DFT results

N12 run on Cs2IrCl4Br2 (I4/mmm), (100) surface, 7.4 Å film finished: density of states within about 0.2 eV of the Fermi energy = 0.869 states/eV per atom, spin polarisation near the Fermi level = -85.16 %, maximum site-projected spin moment = 0.579 μ_B
HSE06 run on SnGeSiO6 (P312), Va_O^× defect, 27-atom cell, μi = μi(pure element) (remark: doubtful: it includes the strain energy of another functional's geometry) finished: E_form = 4.91 eV
HISS run on CuAsSe2, (100) film, about 8 Å thick (on the ordered crystal's own axes), with Bi for the outermost As finished: calculated energy band gap = 1.01 eV
HISS run on TiRh2Al (100) (I4/mmm), film thickness 4.1 Å finished: calculated energy band gap = 0.00 eV
r²SCAN run on SrAg2Te2 (I4/mmm), As_Te defect, 1 in every 18 substituted finished: lattice constant a = 4.265 angstrom, lattice constant c = 15.17 angstrom, average distance from the dopant site to its 4 nearest neighbors = 2.710 angstrom, relative change in volume per atom = -1.005 %
PET-OMat-S+D3(BJ) (machine-learned potential) run on Na2ScSbSe4 (P2/m) finished: cell volume per atom = 23.6 Å3/atom
PBEsol run on Cs2Fe4SbP3 (Amm2) finished: Sb–neighbour distance averaged over the 4 closest atoms = 2.470 angstrom
HSE06 run on SrPtAuAl5 (100) (Imm2), film thickness 6.2 Å finished: calculated energy band gap = 0.00 eV
LDA run on Mg2Cd4S5Se (Cm), Mn_Cd defect (site 2 of 4), 1 in every 12 substituted finished: total magnetic moment per cell = 5 μ_B, maximum site-projected spin moment = 4.648 μ_B
EV93 run on monoclinic ruthenium tetraphosphide finished: calculated smallest direct gap = 0.902 eV [measured: band gap = 0.38 eV (r, CdP4 type, powder, 300 to 500 K, thermal gap, twice the resistivity activation energy, resistivity vs temperature)]
r2SCAN+SOC run on CdZn5S4Te2 (P3m1), Va_Zn^× defect (site 5 of 5), 36-atom cell, μi = μi(pure element) (remark: doubtful: it includes the strain energy of another functional's geometry) finished: E_form = 3.78 eV
r²SCAN run on Au4Ag3Bi (Pmma), Li substituting for Au (site 1 of 2), 1 in 16 finished: density of states within about 0.4 eV of the Fermi energy = 0.265 states/eV per atom
r2SCAN+rVV10 run on MgCu2Zn10 (P-1), Co_Cu defect (site 2 of 2), 1 in every 4 substituted finished: substitution energy = 0.24 eV
HSE06+D3 run on InGa3Te3S (Cm) finished: cell volume per atom = 29.9 Å3/atom
PBEsol run on iridium diphosphide (IrP2) (P2_1/c), (010) surface, film thickness 5.8 Å finished: electron affinity χ = 4.81 eV
HSE06 run on BaPd8P2 (C2/m), (001) surface, 7.5 Å film (remark: doubtful: it includes the strain energy of another functional's geometry) finished: γ_surf = 1.07 J/m2
PBEsol run on manganese thiogallate (MnGa2S4) (I-4) finished: maximum site-projected spin moment = 4.145 μ_B
HSE06 run on MnFeB3 (001) (Cmcm), film thickness 5.9 Å (remark: doubtful: it includes the strain energy of another functional's geometry) finished: γ_surf = 2.57 J/m2
r²SCAN run on LaMn2Al2C (P4/mmm), Va_Al^× defect, 24-atom supercell finished: average outward movement of the atoms coordinating the defect site = 0.000 angstrom, greatest distance moved by any host atom = 0.134 angstrom
HSE06 run on A15 Mo3Al finished: density of states within about 0.4 eV of the Fermi energy = 0.364 states/eV per atom
vdW-DF2 run on cesium hexachlorostannate (Cs2SnCl6) (P-3m1), (10-10) surface, film thickness 6.2 Å (remark: doubtful: it includes the strain energy of another functional's geometry) finished: γ_surf = 0.18 J/m2
HISS run on HfZrBi (I4mm), neutral Bi vacancy, 27-atom cell finished: density of states within about 0.4 eV of the Fermi energy = 0.625 states/eV per atom
PBEsol run on Nb5S2 (P-1), S_i^× defect, 28-atom supercell finished: density of states within about 0.4 eV of the Fermi energy = 0.689 states/eV per atom
PET-MAD-S 1.6 (machine-learned potential) run on Ta6Ru7 (R-3m) finished: lowest zone-center optical phonon frequency (negative if imaginary) = -71.44 cm⁻¹